Computed values

an NbOI2-type monolayer of TaOBrI (Br above, I below), in a form with no polar shift, on the polar form's lattice | PBEsol (remark: not checked against measurements; it has no polar well) | relative energy vs. the polar state: 0.0 meV per 8-atom cell
monolayer of TiOBr2 isostructural with NbOI2, in a form with the cell's two metals shifted opposite ways, on the polar form's lattice | PBEsol (remark: not checked against measurements) | relative energy vs. the polar state: 5.22 meV per 8-atom cell
monolayer of NbOF2 isostructural with NbOI2, in a form with the cell's two metals shifted opposite ways, on its own relaxed lattice | PBEsol (remark: not checked against measurements) | relative energy vs. the polar state: -13.47 meV per 8-atom cell